Computed values

initially clean α-Al$_2$O$_3$(0001) after substitution of O by 2 F (2.9 nm⁻²), recoil ejection of F from the surface, 1.37 nm² slab at 0 K, F launched at 10.07 eV along the outward normal from 0.32 Å below the top atom, 2 bonds to substrate Al, single run
functional: r²SCAN molecular dynamics
remark: the fragment may still share charge with the slab where its flight was stopped
greatest force pulling the F back: 3.90 eV/Å
rise of the F at the greatest force: 0.80 Å
angle of its flight from the normal (as the F comes clear): 12 degrees
kinetic energy of its lateral motion (as the F comes clear): 0.11 eV
kinetic energy of the slab (as the F comes clear): 0.68 eV
largest displacement in the slab (as the F comes clear): 0.69 Å

reconstructed amorphous SiO$_2$ with free OH, plus 0.7 HF per nm², recoil ejection of F from the surface, PKA: outermost F with 1 F–Si bond to the surface, E$_{PKA}$ = 8.694 eV, direction: outward normal, cell: 1.45 nm², temperature: 0 K, one trajectory
functional: r²SCAN molecular dynamics
remark: a learned potential made the glass
greatest force pulling the F back: 4.81 eV/Å
rise of the F at the greatest force: 0.53 Å
angle of its flight from the normal (as the F comes clear): 17 degrees
kinetic energy of its lateral motion (as the F comes clear): 0.13 eV
kinetic energy of the slab (as the F comes clear): 0.41 eV
largest displacement in the slab (as the F comes clear): 0.49 Å